First-principles data

Task: estimate the PET-MAD-S 1.6 (machine-learned potential) result for LiRbKAs in F-43m.
Answer: formation enthalpy -0.19 eV atom⁻¹

Task: estimate the DFT-PBEsol result for AuPt₂Sn in P4/mmm.
Answer: formation enthalpy -0.23 eV atom⁻¹

Q: What does DFT-HSE06 give for RbGaC₂O₆ in R3̄?
A: The formation enthalpy is -1.70 eV atom⁻¹.

Task: estimate the MACE-MPA-0 (machine-learned potential) result for Mg₂PtO₄ in Cmmm.
Answer: formation enthalpy -1.95 eV atom⁻¹

Task: estimate the PET-OMAD-S (machine-learned potential) result for HfGe in P63/mmc (started as wurtzite).
Answer: formation enthalpy -0.21 eV atom⁻¹

Task: estimate the SCAN+rVV10 result for TiTaWAl in F4̄3m.
Answer: formation enthalpy -0.23 eV atom⁻¹

Q: What does PET-MAD-S 1.6 (machine-learned potential) give for CsLiAu₂F₈ in Imm2?
A: The formation enthalpy is -1.86 eV atom⁻¹.

Task: estimate the PET-OMAD-S (machine-learned potential) result for Ca4PbTe5 in I4/mmm.
Answer: formation enthalpy -1.39 eV atom⁻¹

Q: What does BEEF-vdW give for Ba2Ga4TeSe7 in Pm?
A: The formation enthalpy is -1.08 eV atom⁻¹.

Task: estimate the DFT-HSE06 result for ZrHfZn in I4mm.
Answer: formation enthalpy -0.19 eV atom⁻¹

Q: What does PET-OMat-S (machine-learned potential) give for Hg₂Cd₃S₅ in R3m?
A: The formation enthalpy is -0.44 eV atom⁻¹.

Q: What does AM05 give for YNbSe₄ in I4₁/a (remark: doubtful: it includes the strain energy of another functional's geometry)?
A: The formation enthalpy is -0.95 eV atom⁻¹.